Computed values

Calculations on monoclinic Pb$_6$S$_2$Se$_3$Te (Cm) with PET-OMat-S (machine-learned potential) yield a modulus of rigidity (Hill average) of 22.04 GPa, a Young's modulus E in the Hill approximation of 56.76 GPa, an ω$_{max}$(Γ) of the simulation cell of 183.3 cm⁻¹, an energy relative to the composition-weighted average of Pb$_3$STe$_2$ and Pb$_3$SSe$_2$ in their P$\bar{3}$m1 forms of 4.495 meV per atom, a ν (Hill average) of 0.287 and an isotropic aggregate V$_P$ of 3.088 km s⁻¹. With PBEsol+D3(BJ), we obtain for Cd2HgSSe2 (P3m1) a modulus of rigidity (Hill average) of 13.28 GPa, a Young's modulus E in the Hill approximation of 37.07 GPa, a single-crystal elastic constant C11 of 81.50 GPa, a single-crystal elastic constant C12 of 49.40 GPa, a single-crystal elastic constant C13 of 45.32 GPa and a single-crystal elastic constant C33 of 87.28 GPa. Calculations on monoclinic ordered SrBr$_{0.75}$Cl$_{1.25}$ (Pm) with PBEsol yield a modulus of rigidity (Hill average) of 10.26 GPa, a Young's modulus E in the Hill approximation of 26.53 GPa, an ω$_{max}$(Γ) of the simulation cell of 202.3 cm⁻¹, an energy relative to the composition-weighted average of SrBr$_2$ and SrCl$_2$ in their Pnma forms of 8.259 meV per atom, a ν (Hill average) of 0.293 and an isotropic aggregate V$_P$ of 3.201 km s⁻¹. Calculations on monoclinic PdPt$_3$Sc$_4$Zn$_2$ (Cm) with MACE-MPA-0 (machine-learned potential) yield a modulus of rigidity (Hill average) of 30.90 GPa, a Young's modulus E in the Hill approximation of 84.58 GPa, an ω$_{max}$(Γ) of the simulation cell of 245.0 cm⁻¹, an energy relative to the composition-weighted average of Sc$_2$Pd$_2$Zn and Sc$_2$Pt$_2$Zn in their Immm forms of -4.991 meV per atom, a ν (Hill average) of 0.369 and an isotropic aggregate V$_P$ of 4.049 km s⁻¹. With rVV10, we obtain for monoclinic In$_4$S$_2$SeTe (Cm) a modulus of rigidity (Hill average) of 11.87 GPa, a Young's modulus E in the Hill approximation of 30.85 GPa, an ω$_{max}$(Γ) of the simulation cell of 267.2 cm⁻¹ and a ν (Hill average) of 0.300. With PET-OMAD-S (machine-learned potential), we obtain for cubic Be$_3$MgSe$_4$ (P$\bar{4}$3m) a modulus of rigidity (Hill average) of 34.84 GPa, a Young's modulus E in the Hill approximation of 89.04 GPa, an ω$_{max}$(Γ) of the simulation cell of 539.9 cm⁻¹, an energy relative to the composition-weighted average of MgSe and BeSe in their F$\bar{4}$3m forms of 67.71 meV per atom, a ν (Hill average) of 0.278 and an isotropic aggregate V$_P$ of 5.322 km s⁻¹. Calculations on Ba3SrHf2Se4S4 (P1) with PBEsol yield a modulus of rigidity (Hill average) of 12.03 GPa, a Young's modulus E in the Hill approximation of 31.90 GPa, an ω$_{max}$(Γ) of the simulation cell of 370.8 cm⁻¹, an energy relative to the composition-weighted average of Ba$_3$SrHf$_2$S$_8$ and Ba$_3$SrHf$_2$Se$_8$ in their C2 forms of -5.745 meV per atom, a ν (Hill average) of 0.326 and an isotropic aggregate V$_P$ of 3.047 km s⁻¹. With PBEsol, we obtain for orthorhombic CuSbSe (Pnma) a modulus of rigidity (Hill average) of 21.55 GPa, a Young's modulus E in the Hill approximation of 57.74 GPa, a ν (Hill average) of 0.340, an isotropic aggregate V$_P$ of 3.830 km s⁻¹, an isotropic aggregate V$_S$ of 1.888 km s⁻¹ and a Debye temperature Θ$_D$ from the average sound velocity of 218.2 K. Calculations on Hf2ZrCo3Ni3Ga3 (Imm2) with PET-OMat-S (machine-learned potential) yield a modulus of rigidity (Hill average) of 39.44 GPa, a Young's modulus E in the Hill approximation of 109.1 GPa, an ω$_{max}$(Γ) of the simulation cell of 228.3 cm⁻¹, an energy relative to the composition-weighted average of HfCoNiGa and ZrCoNiGa in their F$\bar{4}$3m forms of 0.543 meV per atom, a ν (Hill average) of 0.383 and an isotropic aggregate V$_P$ of 4.556 km s⁻¹. Calculations on tetragonal Ba$_2$Ca$_2$OP$_2$ (I4/mmm) with PET-OMAD-S (machine-learned potential) yield a modulus of rigidity (Hill average) of 31.07 GPa, a Young's modulus E in the Hill approximation of 77.11 GPa, a single-crystal elastic constant C11 of 104.7 GPa, a single-crystal elastic constant C12 of 35.76 GPa, a single-crystal elastic constant C13 of 20.94 GPa and a single-crystal elastic constant C33 of 86.75 GPa. Calculations on rhombohedral CdMg$_2$O$_5$Zn$_2$ (R3m) with MACE-MPA-0 (machine-learned potential) yield a modulus of rigidity (Hill average) of 37.25 GPa, a Young's modulus E in the Hill approximation of 100.2 GPa, a single-crystal elastic constant C11 of 166.9 GPa, a single-crystal elastic constant C12 of 76.12 GPa, a single-crystal elastic constant C13 of 70.07 GPa and a single-crystal elastic constant C33 of 211.2 GPa. With PBEsol, we obtain for Cd4SSeTe2 (P3m1) a modulus of rigidity (Hill average) of 14.00 GPa, a Young's modulus E in the Hill approximation of 38.18 GPa, a single-crystal elastic constant C11 of 65.90 GPa, a single-crystal elastic constant C12 of 39.02 GPa, a single-crystal elastic constant C13 of 33.64 GPa and a single-crystal elastic constant C33 of 76.15 GPa.